At the r2SCAN on r2SCAN+rVV10 geometries level, a C atom (bonded to 3 H and Ga) of intact adsorbed GaMe on (0001)-oriented α-Al2O3 with its surface hydroxylated to 15.3 bridging OH per nm² (0.73 nm⁻² coverage) shows a ground-state QTAIM charge of C of -0.45 e, a Bader charge of C with the core hole (hole charge included) of -1.21 e and a Bader electron gain ΔN of the adsorbate in response to core ionization (overestimates the transferred charge) of 0.15.
According to r2SCAN on r2SCAN+rVV10 geometries, a C atom (in C12H34N4Zr; bonded to 3 H and N; C-N 1.45 Å) of reacted Zr(NEtMe)4 (turned into C12H34N4Zr (with H2 from the slab, on O)) on α-cristobalite SiO2(101) with 4.9 Q³ silanols/nm² (0.61 nm⁻² coverage) (remark: other products may be lower) has a ground-state QTAIM charge of C of 0.36 e, a Bader charge of C with the core hole (hole charge included) of -0.77 e and a Bader electron gain ΔN of the adsorbate in response to core ionization (overestimates the transferred charge) of 0.09.
According to r2SCAN on r2SCAN+rVV10 geometries, a C atom (bonded to 2 H and 2 C; one of 2 alike) of intact adsorbed Ru(EtCp)2 on O(2×2)/Ru(0001) surface with hcp-site O at 1/4 ML coverage (0.99 nm⁻² coverage) has a ground-state QTAIM charge of C of 0.11 e, a Bader charge of C with the core hole (hole charge included) of -1.09 e, a Bader electron gain ΔN of the adsorbate in response to core ionization (overestimates the transferred charge) of 0.36 and a range of initial-state C 1s core-level shifts among like atoms (max − min) of 0.09 eV.
According to r2SCAN on r2SCAN+rVV10 geometries, a C atom (in C6H8Ru; bonded to 2 H and 2 C; one of 2 alike) of reacted (benzene)(1,3-cyclohexadiene)ruthenium (split into C6H8Ru (on Mo and O) and C6H6 (with no bond to the surface)) on Mo(110), with half a layer of O in threefold hollows (2×1) (coverage 0.89 per nm²) (remark: other products may be lower) has a ground-state QTAIM charge of C of 0.01 e, a Bader charge of C with the core hole (hole charge included) of -1.08 e, a Bader electron gain ΔN of the adsorbate in response to core ionization (overestimates the transferred charge) of 0.73 and a range of initial-state C 1s core-level shifts among like atoms (max − min) of 0.07 eV.